* otherwise clean Si0.5Ge0.5(001)-2×1, strained to the lattice of Si (−2.0%), reaction In(CH3)2* → InCH3* + CH3* (decomposition of an adsorbed fragment; the group's CH3 moves to a surface Si atom that is three or more bonds from its site, and its In atom bonds to a surface Si atom that is two bonds from its site) at the two atoms of one dimer (Si-In(CH3)2 and Si-CH3), 2.36 nm² cell: r²SCAN+rVV10 (remark: a state with two lone dangling bonds may have a lower, spin-polarized form; one random arrangement of the alloy; the initial surface has a lower form) zero-point vibrational energy (ZPVE) correction to the reaction energy 0.05 eV
* amorphous InGaZnO₄ with 6.9×10¹⁴ OH/cm², reaction O-SiH2Cl* + H2O → O-SiH2(OH)* + HCl (co-reactant's ligand exchange; following O-H* + SiH2Cl2 → O-SiH2Cl* + HCl; the grafted Si is bonded to one O of the surface), 1.16 nm² simulation cell: r²SCAN+rVV10 (remark: one patch of a glass that a learned potential made; other bonds change too) ZPE correction to the reaction energy, separated reactants → separated products -0.04 eV
* GaN (0001) slab carrying 0.75 F per top Ga, etch step *GaF2 + *N + HF(g) + H2O(g) → *GaF2-F + *N-H + H2O(g), where F is shared with Ga (HF splitting its H-F bond over GaF2 and N, with H2O as the proton's relay), in-plane supercell area: 1.05 nm2: r²SCAN+rVV10 (remark: other bonds change too; the polar slab has an unscreened field) ZPE correction to the reaction energy (separated reactants → separated products) 0.13 eV
* Ge(100)(2×1)-Br, one Br atop each dimer atom, etch step (*Ge)2(*GeBr)GeBr + F(g) → (*Ge)2GeBrF + *GeBr• (F• breaking the Ge-Ge dimer bond), in-plane supercell area: 1.28 nm2: r²SCAN+rVV10 reaction ZPE change, ΔZPE_rxn (product minus separated reactants) 0.05 eV
* hydroxylated hexagonal La₂O₃(0001) surface with 10.0 OH/nm², reaction OH* + AcOH → OAc* + H2O (surface group's replacement), 1.20 nm² simulation cell: r²SCAN+rVV10 (remark: the product isn't quite the equation's) ZPE correction to the reaction energy, separated reactants → separated products -0.06 eV
* clean (001) face of ZrO₂ in the monoclinic phase, etch step (*Cl)3(*O)(*OH)ZrCl → the surface without it + ZrCl4(g) (ZrCl4 leaving; once the site has reacted with 4 HCl), lateral cell size: 1.07 nm²: r²SCAN+rVV10 (remark: the surface is metastable, as it has a lower form) zero-point correction to the reaction energy to the separated products -0.02 eV
* glassy Hf₂Si₂O₅N₂, reaction Hf-O + HBr → Hf-Br + H-O of one molecule with one Hf-O bond, for one typical Hf–O bond of length 2.27 Å, Hf bound to 5 O and 2 N, departing O bound to 3 Hf, Hf–O–Hf angles of 101° and 106° to this bond: r²SCAN+rVV10 (remark: a learned potential made the glass; other bonds change too; the molecule falls apart with no barrier; the attacked bond doesn't fully break) zero-point contribution to the energy of reaction (referenced to the isolated molecule and pristine glass) 0.17 eV
* HfO₂(1̄11) (monoclinic phase, bare surface), etch step *HfCl + HCl(g) → *HfCl-Cl + H (on 1 O), where Cl is shared with Hf (HCl splitting its H-Cl bond; once the site has reacted with 1 HCl), in-plane supercell area: 1.31 nm2: r²SCAN+rVV10 (remark: other bonds change too; the product isn't quite the equation's) reaction ZPE change, ΔZPE_rxn (product minus separated reactants) 0.14 eV
* amorphous MgSiO3, reaction Mg-O + H2 → Mg-H + H-O of one molecule with one Mg-O bond, at one 1.99 Å bond picked as typical, with the attacked Mg bonded to 5 O, and the leaving O to 1 Si and 2 Mg at angles of 121° and 145° to the bond: r²SCAN+rVV10 (remark: a learned potential made the glass; other bonds change too; the attacked bond doesn't fully break) zero-point contribution to the energy of reaction (referenced to the isolated molecule and pristine glass) 0.20 eV
* dimerized Si(100)-(2×1) with one terminal Si-Cl bond per dimer atom, etch step (*Si)2(*SiCl)SiCl + FNO(g) → (*Si)(*SiCl)SiClF + *Si(NO) (FNO breaking the Si-Si back bond), lateral cell size: 1.18 nm²: r²SCAN+rVV10 (remark: other bonds change too) ΔE_ZPE for forming the product from the separated reactants 0.10 eV
* glassy Y₂Si₂O₇, reaction Si-O + HF → Si-F + H-O of one molecule with one Si-O bond, at one 1.61 Å bond between the attacked Si (bonded to 4 O) and the leaving O (bonded to 1 Si and 2 Y, at 88° and 141° to the bond), selected for its low transition state: r²SCAN+rVV10 (remark: a learned potential made the glass; other bonds change too; the molecule splits at another bond first; the attacked bond doesn't fully break) zero-point contribution to the energy of reaction (referenced to the isolated molecule and pristine glass) 0.12 eV
* AlN(0001) with ¾ ML of F (1 ML = one per top Al), etch step *AlF2 + *N + HF(g) + H2O(g) → *AlF2-F + *N-H + H2O(g) (HF splitting its H-F bond over AlF2 and N, with H2O as the proton's relay), lateral cell size: 1.00 nm²: r²SCAN+rVV10 (remark: other bonds change too; the polar slab has an unscreened field; the product isn't quite the equation's) ZPE correction to the reaction energy (separated reactants → separated products) 0.14 eV